First-principles data

Mn2O6Sn (P4_2/mnm, tetragonal) / r²SCAN+U / maximum local moment m_max 2.58 Bohr magnetons / μ0M 0.00 T / energy gain of the FM state over the most stable alternative spin configuration -22 meV per magnetic atom
CsMoO8P2 (P2_1/c, monoclinic) / r²SCAN+U (remark: the magnetic order is undecided) / maximum local moment m_max 0.43 Bohr magnetons / μ0M 0.06 T
LuMgSi2Yb (Cmmm, orthorhombic) / r²SCAN (remark: the magnetic order is undecided) / maximum local moment m_max 0.33 Bohr magnetons / μ0M 0.00 T / magnitude of the spin polarization at the Fermi level 0.0 % / energy gain of the FM state over the most stable alternative spin configuration -0.7 meV per magnetic atom
Cu2Fe2S2SeTe (C2, monoclinic) / PBEsol / maximum local moment m_max 2.61 Bohr magnetons / μ0M 0.00 T / magnitude of the spin polarization at the Fermi level 0.0 % / energy gain of the FM state over the most stable alternative spin configuration -205 meV per magnetic atom
BaFeCrF7 (C2) / r²SCAN / maximum local moment m_max 3.36 Bohr magnetons / μ0M 0.00 T / energy gain of the FM state over the most stable alternative spin configuration -23 meV per magnetic atom
CsMnScTe3 (Cmcm, orthorhombic) / r²SCAN / maximum local moment m_max 4.22 Bohr magnetons / μ0M 0.00 T / energy gain of the FM state over the most stable alternative spin configuration -74 meV per magnetic atom
BrGdI5Y (P1, triclinic) / r²SCAN+rVV10 (remark: the magnetic order is undecided) / maximum local moment m_max 6.98 Bohr magnetons / μ0M 0.23 T / energy gain of the FM state over the most stable alternative spin configuration 0.0 meV per magnetic atom
Ba2MnSbO6 (I4/mmm) / r²SCAN+U+rVV10 / maximum local moment m_max 3.38 Bohr magnetons / μ0M 0.35 T / energy gain of the FM state over the most stable alternative spin configuration 14 meV per magnetic atom